DFT results

At the DFT-PBEsol level, Mn2PuSi2 [I4/mmm] shows a magnetic moment of 1.63 μB/atom.
At the optB88-vdW level, a Ga dopant on a Si site (GaSi) in Pd4Si [Fdd2] (1 out of 6) shows a density of states within about 0.4 eV of the Fermi level of 0.519 states/eV per atom.
According to WC, the Al2CaGa2 (100) surface [P4/nmm] (film thickness 8.6 Å) (remark: doubtful: it includes the strain energy of another functional's geometry) has a surface energy of 0.84 J/m2.
At the MS2 level, AgScSrTe3 [P21/m] shows an electron effective mass of 0.47 m_e.
According to DFT (r2SCAN), Co3Zn [P4/mmm] has a formation energy of -0.01 eV/atom.
According to DFT (r2SCAN), a neutral Si vacancy defect (VSi) in C3SiZr4 [P63/mmc] (supercell of 64 atoms) (remark: doubtful) has a density of states within about 0.4 eV of the Fermi level of 0.234 states/eV per atom.
At the PET-MAD-S 1.6+D3(BJ) (machine-learned potential) level, a B dopant on a Ga site (BGa) (next to 4 As) in Al4As5Ga2Sb [R3] (1 out of 8) shows a substitution energy of 1.92 eV.
According to HSE06+D3(BJ), a neutral Se vacancy (site 1 of 4) in TiSn2TaSe8 [C2/m] (24-atom cell) has a density of states within about 0.4 eV of the Fermi level of 0.266 states/eV per atom.
At the hybrid DFT (HSE06) level, Mn substituting for Ni (next to 6 Fe and 6 Ni) in Fe2Ni7 [P-31m] (1 in 21) (remark: doubtful: the cells may be in different spin or electronic states, so their differences needn't come from the stated change) shows a substitution energy of 0.46 eV.
According to sX-LDA, a (001) film of RbAgS3 (about 10 Å thick (on the ordered crystal's own axes), with Se for the outermost S) has an ionization potential of 5.31 eV.
At the DFT (r2SCAN) level, the (110) surface of HfZrAuAg [P4mm] (4.9 Å film) shows a work function of 4.13 eV.
At the DFT (r2SCAN) level, La3YSn4 [Cm] shows a volume of 31.1 Å³/atom.
At the PET-OMat-S (machine-learned potential) level, As3HfY2 [C2/m] shows a volume of 22.8 Å³/atom.
According to r²SCAN+SOC, a Zr dopant on a Ba site (ZrBa) (14-fold site) in Ba2Mg3Si4 [P-1] (1 out of 8) has a density of states within about 0.4 eV of the Fermi level of 0.327 states/eV per atom.
At the hybrid DFT (HSE06) level, Ta4WC2N3 [P3m1] shows a density of states within about 0.4 eV of the Fermi level of 0.222 states/eV per atom.
At the hybrid DFT (HSE06) level, N substituting for O (site 3 of 7) in GeSi4O10 [Cm] (1 in 20) shows a lattice constant a of 14.13 Å, a lattice constant b of 7.282 Å, a lattice constant c of 7.284 Å, a mean distance from the doped site to its 2 nearest neighbours of 1.724 Å and a change in volume per atom of 1.229 %.
According to DFT (r2SCAN), MoN4Nb3 [P-6m2] has a density of states within about 0.4 eV of the Fermi level of 0.304 states/eV per atom.
According to DFT (r2SCAN), CuGaMn4Se8 [I-4m2] has a density of states within about 0.4 eV of the Fermi level of 0.359 states/eV per atom, a spin polarisation near the Fermi level of 93.56 % and a largest spin moment on one atom of 4.085 μB.
At the r²SCAN+D3(BJ)+SOC level, BaCuScSe3 [P21/m] shows an electron effective mass of 0.55 m_e.
At the PET-OMat-S (machine-learned potential) level, Cu4Zn2Ge2SeS3Te4 [Cm] shows an elastic Debye temperature of 250.4 K.
At the BLYP level, the BaPdSr3 (100) surface [I4mm] (film thickness 6.0 Å) shows a density of states within about 0.2 eV of the Fermi level of 0.516 states/eV per atom.
At the hybrid DFT (HSE06) level, In3MnZr [P2/m] (remark: not the ground state) shows a calculated band gap of 0.00 eV.
According to PET-OMat-S (machine-learned potential), HfNi5 [F-43m] has a volume of 12.3 Å³/atom.
According to DFT (r2SCAN), the CInZr6 (11-20) surface [R-3] (film thickness 4.3 Å) has a work function of 3.40 eV.